At the PBE level, HfV₂C₂Si [No. 156] ((0001) in-plane biaxial strain of -2.4%) shows an electronic density of states near the Fermi level (within about 0.2 eV) of 0.723 states/eV per atom and a ⟨σ∥⟩ (tension positive) of -6.877 GPa.